First-principles data

When a vacant Ga site in GaAl3N4 [Pmn2_1, No. 31] is calculated with r2SCAN with HSE06 band edges, the transition level ε(−2/−3) measured from the VBM is 3.20 eV and the transition level ε(−2/−3) measured down from the CBM is 1.77 eV. When a disordered solid solution of Ge1.111Si1.889N4 [P6_3/m, No. 176] is calculated with DFT-r2SCAN, the ΔE_f is -0.86 eV/atom. When the (1 0 -3) facet of dicalcium diborate [P2_1/c, No. 14] (top layer O (out of CaBO4), then CaBO3 (out of CaBO4) and CaBO, from the bulk band edges) is calculated with DFT-r2SCAN, the IP is 6.04 eV. We ran r2SCAN with HSE06 band edges on H in an interstitial position in Sm(SeO3)Cl [Pnma, No. 62] and found that its unpaired-spin count for q = +1 is 0.00, its unpaired-spin count for q = 0 is 1 and its unpaired-spin count for q = -1 is 0.00. We ran DFT-r2SCAN on the (0 0 1) facet of Ruddlesden–Popper SRO327 [Ccce, No. 68] (top layer 2 O, then Sr3Ru2O3) and found that its electron work function is 3.89 eV. We ran DD-RSH-CAM on Sr substituting for Ga in gallium mononitride and found that its zero-phonon line (ZPL) for electron capture at q = 0 is 2.15 eV, its relaxation energy E_rel (electron capture, initial charge 0) is 0.71 eV, its average vibrational quantum for electron capture by a centre of charge 0 is 53 meV, its lower limit of the Huang-Rhys parameter for electron capture at q = 0 is 13.2, its classical NMP barrier (e⁻ capture, initial charge state 0) is 0.74 eV and its peak emission energy E_em for electron capture at charge 0 (if radiative) is 1.44 eV. We ran r2SCAN+rVV10 on the (10-11) facet of La8GeAs3Se4 [R-3m, No. 166] (top layer a half-occupied layer of La, then GeAsSe2, 4 La and As2Se2 and, on the other side, top layer a half-occupied layer of La, then As2Se2, 4 La and GeAsSe2) and found that its mean E_surf is 1.45 J/m² and its isotropic part of the mean tensile surface stress is 0.1 N/m. We ran r2SCAN+U on the (11-20) facet of SrNiF6 [R-3m, No. 166] (top layer 2 F, then SrNiF2) and found that its surface energy is 0.28 J/m². When a complex of N substituting for O and C substituting for O in β-gallium sesquioxide is calculated with DFT-HSE06, the transition level ε(+3/+1) measured from the VBM is 2.41 eV, the transition level ε(+3/+1) measured down from the CBM is 1.77 eV, the transition level ε(+1/−1) measured from the VBM is 2.70 eV and the transition level ε(+1/−1) measured down from the CBM is 1.48 eV. When a vacant Zn site in Zn4P6N12S [I-43m, No. 217] is calculated with r2SCAN with HSE06 band edges, the zero-phonon line (ZPL) for electron capture at q = -1 is 3.88 eV, the relaxation energy E_rel (electron capture, initial charge -1) is 0.68 eV, the average vibrational quantum for electron capture by a centre of charge -1 is 48 meV, the lower limit of the Huang-Rhys parameter for electron capture at q = -1 is 14.0, the classical NMP barrier (e⁻ capture, initial charge state -1) is 3.78 eV and the peak emission energy E_em for electron capture at charge -1 (if radiative) is 3.20 eV. When Hf vacancy in HfSnS3 [Pnma] is calculated with DFT-HSE06 (remark: further charges may be stable), the transition level ε(0/−2) measured from the VBM is 0.62 eV, the transition level ε(0/−2) measured down from the CBM is 1.05 eV, the transition level ε(−2/−4) measured from the VBM is 1.10 eV and the transition level ε(−2/−4) measured down from the CBM is 0.57 eV. When the (11-20) surface of Zr3Ti3SiAs2 [P-62m] (ending in 2 Ti over SiAs2) is calculated with DFT-r2SCAN, the electron work function is 3.09 eV. When a complex of N substituting for O and In substituting for Sn in α-tin(II) oxide [P4/nmm, No. 129] is calculated with DFT-r2SCAN, the acceptor ionization energy (0/−1) is 0.18 eV and the transition level ε(−1/−2) measured from the VBM is 0.35 eV. We ran DFT-r2SCAN on the (21-30) facet of barium borophosphate [P3_221, No. 154] (top layer O, then a half-occupied layer of O, BaP (out of Ba2BP2O2), O (out of 3 O), O (out of BO2), O, a half-occupied layer of O, BaBP (out of Ba2BP2O2), BO2, O, 3 O, O, BO (out of BO2) and BaP, from the bulk band edges) and found that its IP is 7.00 eV. We ran DFT-HSE06 on the (10-11) facet of O3-type sodium chromium oxide (top layer a half-occupied layer of Na, then O, from the bulk band edges) and found that its IP is 4.61 eV. We ran DFT-r2SCAN on the (100) surface of WMo [Fd-3m] (ending in half a plane of WMo over WMo) and found that its isotropic part of the surface stress tensor (positive for tension) is 3.3 N/m.